Simulation summary

## NbWCN (Pm)
TPSS results
average DOS within approximately ±0.2 eV of the Fermi level: 0.513 states/eV per atom

## AuCu2Ag (P3m1), on the lattice of AgCu2In
PBEsol results
remark: doubtful
average DOS within approximately ±0.2 eV of the Fermi level: 0.294 states/eV per atom

## TiVCN (P4/mmm), +3.6% shear strain between [001] and [110]
r2SCAN results
average DOS within approximately ±0.2 eV of the Fermi level: 0.499 states/eV per atom
average Fermi velocity: 5.152 10⁵ m/s

## AlAgCo (F-43m)
LAK results
remark: not the ground state
average DOS within approximately ±0.2 eV of the Fermi level: 0.793 states/eV per atom
average Fermi velocity: 4.635 10⁵ m/s
spin polarisation near the Fermi level: -53.17 %
largest local magnetic moment (spin contribution): 2.145 Bohr magnetons

## ReWSe4 (P-6m2)
LDA results
average DOS within approximately ±0.2 eV of the Fermi level: 0.557 states/eV per atom

## GaInNSb (Pmc2_1), +2% uniaxial strain along [001], other dimensions held
LDA results
average DOS within approximately ±0.2 eV of the Fermi level: 0.131 states/eV per atom
strain energy: 4.078 meV/atom
axial stress under uniaxial loading (tensile positive): 3.092 GPa

## Mn3Ba2As2O2 (I4/mmm)
PBE results
remark: not the ground state; doubtful
average DOS within approximately ±0.2 eV of the Fermi level: 0.558 states/eV per atom

## Sr2BiTaO6 (P4/mmm)
LAK results
average DOS within approximately ±0.2 eV of the Fermi level: 0.089 states/eV per atom

## NiAs-type TiS, +1% uniaxial strain along [0001], other dimensions held
PBEsol results
average DOS within approximately ±0.2 eV of the Fermi level: 0.588 states/eV per atom
average Fermi velocity: 2.679 10⁵ m/s

## Au3Ag (Pm-3m), on the lattice of Au3Zn
LDA results
remark: doubtful
average DOS within approximately ±0.2 eV of the Fermi level: 0.242 states/eV per atom
average Fermi velocity: 10.54 10⁵ m/s

## HfZr2V2N5 (R-3m)
PBE results
average DOS within approximately ±0.2 eV of the Fermi level: 0.503 states/eV per atom

## TiTa2C3 (P-3m1), -3.6% uniaxial strain along [0001], other dimensions held
PBE results
average DOS within approximately ±0.2 eV of the Fermi level: 0.306 states/eV per atom
strain energy: 25.49 meV/atom
axial stress under uniaxial loading (tensile positive): -20.88 GPa